r²SCAN+U gives tugarinovite (molybdenum dioxide) a formation enthalpy of -2.05 eV per atom. Experimentally, it has a formation enthalpy of -139.5 kcal/mol (298 K).